Computed values

Crystal, Symmetry, Case, Theory, Remark, Result
LiYTe2, I41/amd, -, GGA-PBEsol, doubtful, mean electronic relative permittivity 9.586; long-wavelength refractive index (mean over directions) 3.096
SrNi₂SiGe, Fmm2, -, BEEF-vdW, -, volume 17.7 Å³/atom
SrTiNb2O8, C2/m, on the lattice of SrGeNb2O8, HSE, -, computed band gap 4.46 eV
BaRaTe₆, P4̄, -, r²SCAN, -, volume 37.2 Å³/atom
HfZrTiN₃, P6₃mc, -, LAK, doubtful: it includes the strain energy of another functional's geometry, formation energy -1.71 eV/atom
Ga4BiSb3, I4mm, -, HSE06+D3(BJ), -, computed band gap 0.00 eV
BaSr₅SPo₃Te₂, Cm, -, HSE, -, volume 37.9 Å³/atom
half-Heusler VRuSb, F4̄3m, -, GGA-PBEsol, without LO-TO splitting, highest zone-center phonon frequency 241 cm-1
CaMgSbH, P4/nmm, at the lattice parameters of CaMgBiH, GGA-PBEsol, -, lowest optical phonon at the zone centre (negative if imaginary) 82.32 cm⁻¹
SnGe₂C₅, R3m, -, GGA-PBEsol, -, density of states within about 0.2 eV of the Fermi level 0.103 states/eV per atom
SrNi2Si2N, Fmmm, -, r²SCAN, -, lattice constant a 5.423 Å; lattice constant b 5.425 Å; lattice constant c 11.80 Å; density 5.267 g/cm³; mean distance to the nearest neighbour 2.074 Å; mean distance from Ni to its 4 nearest neighbours 2.273 Å
Ba2SeH2, P-3m1, on the lattice of Sr2SeH2, GGA-PBEsol, -, lowest optical phonon at the zone centre (negative if imaginary) 85.40 cm⁻¹; mean electronic relative permittivity 5.472; long-wavelength refractive index (mean over directions) 2.339
ordered AlGeSe₁.₅S₀.₅, Fmm2, -, PET-MAD-S 1.6 (machine-learned potential), -, formation energy -0.59 eV/atom
ordered In₀.₅Ga₀.₅AsO₄, Immm, -, HISS, -, hole mass (harmonic mean over directions) 1.419 m_e; shear modulus (Hill average) 118.0 GPa; Young's modulus (Hill average) 302.2 GPa; highest zone-centre vibration of the computed cell 885.1 cm⁻¹; energy of mixing from GaAsO4 and InAsO4 in the Cmmm structure 24.17 meV/atom; Poisson's ratio (Hill average) 0.281
Ti2VWN2, P4mm, -, r²SCAN, -, density 8.200 g/cm³; mean distance to the nearest neighbour 2.034 Å; lattice constant a 2.962 Å; lattice constant c 8.274 Å; mean distance from the V site to its 5 nearest neighbours 2.110 Å
Hf₂Zr₂O, P3̄m1, -, DFT-LDA, -, formation energy -1.13 eV/atom